Simulation summary

compound  space group  system  method  closest He-W contact [Å]  distance between the He atom and the closest W site of the perfect lattice [Å]
W  Pm-3n  helium interstitial defect, He at its preferred site, with 4 W in its coordination shell  DFT-r2SCAN  1.81  1.72